First-principles data

a-InGaZnO$_{4}$ cooled at a rate of 270 × 10¹² K/s, In atom (bonded to 6 O; 2.89 Å from the defect) at interstitial H (charge +1; as a hydroxyl; nearest metals Ga at 2.5 Å, Ga at 2.6 Å, Ga at 2.7 Å, In at 2.8 Å and Zn at 2.8 Å) by DFT (r2SCAN) (remark: not checked against measurements; a learned potential made the glass; without the cell's charged background, about 0.2 eV higher per unit of positive charge; with the core hole its sign may differ) -> initial-state In 1s binding-energy shift (relative to its element's mean in the defect-free film) 0.00 eV, initial-state In 1s binding-energy shift (relative to the same atom without the defect) 0.06 eV
amorphous In-Ga-Zn oxide (In:Ga:Zn = 4:1:1), In atom (bonded to 6 O; to 5 O without the defect; 3.63 Å from the defect) at interstitial H (charge -1; as H on metal; nearest metals In at 1.8 Å, In at 2.5 Å, In at 2.9 Å, Zn at 3.3 Å and Zn at 3.5 Å) by DFT (r2SCAN) (remark: not checked against measurements; a learned potential made the glass; usually not the lowest form at this charge; includes a lasting rearrangement of the glass; without the cell's charged background, about 0.2 eV higher per unit of positive charge; with the core hole its sign may differ) -> initial-state In 1s binding-energy shift (relative to its element's mean in the defect-free film) 0.06 eV, initial-state In 1s binding-energy shift (relative to the same atom without the defect) -0.57 eV
amorphous In-Ga-Zn oxide (In:Ga:Zn = 3:1:1), In atom (bonded to 7 O; 2.77 Å from the defect) at interstitial H (charge +1; as a hydroxyl; nearest metals In at 2.4 Å, In at 2.8 Å, Zn at 2.8 Å, In at 2.8 Å and In at 2.9 Å) by DFT (r2SCAN) (remark: not checked against measurements; a learned potential made the glass; without the cell's charged background, about 0.2 eV higher per unit of positive charge; with the core hole its sign may differ) -> initial-state In 1s binding-energy shift (relative to its element's mean in the defect-free film) 0.49 eV, initial-state In 1s binding-energy shift (relative to the same atom without the defect) 0.14 eV
amorphous indium gallium oxide with an atomic In:Ga ratio of 3:1, In atom (with a share of the trapped electrons; neighbours O at 2.12, 2.13, 2.14 and 2.34 Å; nearest metal In at 3.00 Å; 1.79 Å from the defect) at an O vacancy (charge 0; the missing O was bonded to 3 In; nearest metals In at 1.8 Å, In at 2.2 Å, In at 2.3 Å, In at 2.8 Å and Ga at 3.8 Å) by DFT (r2SCAN) (remark: not checked against measurements; a learned potential made the glass; with the core hole its sign may differ) -> initial-state In 1s binding-energy shift (relative to its element's mean in the defect-free film) 0.50 eV, initial-state In 1s binding-energy shift (relative to the same atom without the defect) 0.38 eV